Computed values

Q: What does r2SCAN+rVV10 give for TiAl [Cm]?
A: The density of states within about 0.2 eV of the Fermi level is 0.465 states/eV per atom.